Simulation summary

## a-HfO$_2$ with each replaced O exchanged for 2 Br, 2.5 per nm², starting from the bare surface, recoil ejection of Hf from the surface, kick along the outward normal to Hf, 3 Hf-O and 4 Hf-Br bonds to the surface, 1.62 Å below the highest atom, 1.19 nm² cell at 0 K
r2SCAN molecular dynamics results
remark: not checked against measurements; a learned potential made the glass
kinetic energy left in the outward centre-of-mass motion of HfBr$_4$ once free of the surface, estimated for a recoil of 12.94 eV: 0.96 eV
kinetic energy left in the outward centre-of-mass motion of HfBr$_4$ once free of the surface, estimated for a recoil of 21.56 eV: 6.44 eV
kinetic energy left in the outward centre-of-mass motion of HfBr$_4$ once free of the surface, estimated for a recoil of 30.49 eV: 9.52 eV